Q: What does HSE06 give for HfTiS4 (P-3m1) (+2% equibiaxial strain in (0001), other strain components zero)?
A: The calculated band gap is 0.9 eV.